Computed values

At the r2SCAN level, a calcium–fluorine defect pair (Ca(Y)–F(O)) in C-type yttrium oxide (charge 0, on the Y site with 6 O at 2.28 Å) (remark: such values missed their lab check, which had only other elements) shows an initial-state Y 3d BE shift vs. pristine bulk (one atom, 2.8 Å from defect center) of 0.25 eV, an initial-state Y 3d BE shift vs. pristine bulk (one atom, 2.9 Å from defect center) of 0.15 eV, an initial-state Y 3d BE shift vs. pristine bulk (one atom, 3.2 Å from defect center) of 0.27 eV and an initial-state Y 3d core-level binding-energy shift relative to the perfect crystal, averaged over 2 atoms 4.4 Å from the defect center of -0.15 eV.